Task: estimate the DFT-r2SCAN result for Al1 C2 Cr2 Ti1 (P6_3/mmc, #194).
Answer: E_form -0.4 eV atom⁻¹